First-principles data

Formula  System  Theory  Remark  Formation energy of a hydroxyl with two nearby trapped electrons at the most stable site in charge state -1 [eV]
H interstitial in low-density amorphous InGaZnO4 (5.24 g/cm³)  168-atom cell, configuration 7, Fermi energy at the conduction band edge, ½H2 reference  HISS  a learned potential made the glass; not checked against measurements; includes a lasting rearrangement of the glass  -1.18